DFT results

disilicon carbide (I$\bar{4}$m2, tetragonal), (100) face, slab thickness = 4.9 Å by DFT-HSE06 -> calculated band gap 0.00 eV
AgFPbSe (P4/nmm, tetragonal), (100) face, slab thickness = 12.3 Å by DFT-r2SCAN -> electron affinity 3.33 eV